Simulation summary

| crystal | space group | theory | remark | result |
|---|---|---|---|---|
| F1 O2 V1 | Cc, #9 | HSE06 | - | theoretical minimum direct energy gap 2.95 eV; theoretical energy gap including spin-orbit interaction 2.92 eV |
| Mg1 O7 P2 V1 | C2, #5 | r2SCAN+U | - | theoretical minimum direct energy gap 3.28 eV |
| BaAg2CuF6 | P21/c | r2SCAN | - | theoretical minimum direct energy gap 1.56 eV |
| Fr2BeTe2 | Ibam | HSE06 | - | theoretical minimum direct energy gap 2.93 eV; theoretical energy gap including spin-orbit interaction 2.58 eV; theoretical lowest direct bandgap including spin-orbit interaction 2.67 eV |
| Ag1 Ho1 Ra1 S3 | C2/m, #12 | HSE06 | 4f levels left out | theoretical minimum direct energy gap 2.02 eV; theoretical energy gap including spin-orbit interaction 1.95 eV; theoretical lowest direct bandgap including spin-orbit interaction 2.00 eV |
| BaCu(CO3)2 | P-1 | HSE06 | - | theoretical minimum direct energy gap 4.05 eV |
| Nd3 Np1 S8 Tl3 | R-3m, #166 | HSE06 | 4f levels left out | theoretical minimum direct energy gap 1.93 eV |
| Ag1 F6 I1 | Fm-3m, #225 | HSE06 | - | theoretical minimum direct energy gap 4.09 eV; theoretical energy gap including spin-orbit interaction 3.06 eV; theoretical lowest direct bandgap including spin-orbit interaction 3.51 eV |